Simulation summary

| compound | theory | unrelaxed work of separation [J/m²] | spacing [Å] | work function of the contact [eV] | change of vacuum level on adding the sheet [eV] |
|---|---|---|---|---|---|
| monolayer MoSi2N4 in contact with Ir(111) | r²SCAN+rVV10 | 0.500 | 3.26 | 5.59 | -0.907 |
| monolayer SnO in contact with TiTe2 | r²SCAN+rVV10 | 0.228 | 3.74 | 5.02 | -0.241 |